Computed values

When Ba on the Cs site (BaCs) in tetragonal Pb₂CsBr₅ (1 in 4) is calculated with DFT (PBE), the a-axis length is 8.643 Å, the lattice parameter c is 15.69 Å, the average bond length at the dopant site (10 nearest neighbors) is 3.590 Å and the ΔV_atom/V_atom is -1.397 %.